First-principles data

Crystal & Space group & Functional & Result \\
\hline
orthorhombic CaGaSb & Cmcm & r²SCAN+rVV10 & resistivity times mean free path along worst axis 352 ×10⁻¹⁶ Ω m² \\
orthorhombic Sc₄BiSbN & Cmcm & DFT (r2SCAN) & field gradient Vzz (Bi) -4.24 ×10²¹ V/m²; field gradient's asymmetry (Bi) 0.26; quadrupole coupling size (Bi) 43.3 MHz; highest NQR line (Bi) 7.18 MHz; field gradient Vzz (Sb) -3.10 ×10²¹ V/m²; field gradient's asymmetry (Sb) 0.14 \\
Y6C2PSe3 & C2/m & DFT (r2SCAN) & elastic constant (C44) 86.9 GPa; elastic constant (C55) 64.7 GPa; elastic constant (C66) 57.4 GPa; elastic constant (C15) 12.0 GPa; elastic constant (C25) -5.5 GPa; elastic constant (C35) -3.6 GPa \\
monoclinic Y₆GaP₂Se₃ & C2/m & DFT (r2SCAN) & field gradient Vzz (Ga) 6.68 ×10²¹ V/m²; field gradient's asymmetry (Ga) 0.23; quadrupole coupling size (Ga) 27.6 MHz; highest NQR line (Ga) 13.9 MHz; field gradient Vzz (P) 0.60 ×10²¹ V/m²; field gradient's asymmetry (P) 0.02 \\
hexagonal Ba₅InAl₅ & P-6m2 & DFT (r2SCAN) & elastic constant (C11) 54.0 GPa; elastic constant (C12) 12.7 GPa; elastic constant (C13) 17.2 GPa; elastic constant (C33) 54.4 GPa; elastic constant (C44) 15.2 GPa \\
SrCa2Mg & P4mm & DFT (r2SCAN) & bulk modulus 19 GPa \\
orthorhombic Sr₅Rh₁₄B₁₀ & Fmmm & DFT (r2SCAN) & energy of formation -0.6 eV/atom \\
rhombohedral Cu₃Se₈ & R-3 & DFT (r2SCAN) & volume 21 Å³/atom \\
C12H22BN & P21 & r²SCAN+rVV10 & volume 7 Å³/atom \\
triclinic C₁₆H₁₆N₂O₂ & P-1 & r²SCAN+rVV10 & quadrupole coupling size (N) 3.08 MHz; highest NQR line (N) 2.61 MHz \\
rhombohedral Sr₂Mg₃In & R-3m & DFT (r2SCAN) & interband ε2 (0.5 eV) 83; interband ε2 (0.75 eV) 55; interband ε2 (1 eV) 32; interband ε2 (1.25 eV) 19; interband ε2 (1.5 eV) 15; interband ε2 (2 eV) 10 \\
orthorhombic Hf₆Zn₅Al & Immm & DFT (r2SCAN) & plasma frequency 3.09 eV; rms Fermi velocity 3.98 ×10⁵ m/s; resistivity times mean free path 22.1 ×10⁻¹⁶ Ω m²; lowest plasma frequency 3.04 eV; highest plasma frequency 3.16 eV; resistivity times mean free path along best axis 21.7 ×10⁻¹⁶ Ω m² \\